First-principles data

* yttrium orthoaluminate (space group R-3c, no. 167): HSEsol theoretical bandgap energy 6.74 eV
* Ir3RhO8 (space group Cmmm, no. 65), phosphorus-for-oxygen substitution (site 2 of 3), 1 of 16 replaced: DFT-PBEsol lattice parameter along the a axis 6.314 Å, lattice parameter b 6.565 Å, unit-cell edge length c 6.358 Å, average of the 3 shortest interatomic distances from the doping site 2.121 Å, per-atom volume change ΔV/V_0 4.328 %